monoclinic ordered GaSe$_{0.25}$S$_{0.75}$ in C2/m, no. 12, atomically thin sheet, 1 layer
functional: HSE06+D3
average nearest-neighbor distance: 2.346 Å
thickness d from the bottommost to the topmost atom: 4.902 Å
cell parameter a: 3.636 Å
lattice parameter b: 12.58 Å

PtOF2 in Pca21, sheet, 2 layers
functional: HSE06+D3
average nearest-neighbor distance: 1.930 Å
thickness d from the bottommost to the topmost atom: 13.36 Å
average interlayer distance d: 7.640 Å

trigonal Cu$_2$FeAlO$_4$ (11-20) in P-3m1, no. 164, 4.2 Å film
functional: r2SCAN meta-GGA
average nearest-neighbor distance: 1.807 Å
distance between the top and bottom atomic planes of the slab: 2.931 Å
separation of the closest pair of atoms: 1.757 Å

tetragonal YCuOSe (100) in P4/nmm, no. 129, 5.8 Å film
functional: HSE06 hybrid DFT
average nearest-neighbor distance: 2.259 Å
distance between the top and bottom atomic planes of the slab: 4.315 Å
separation of the closest pair of atoms: 2.110 Å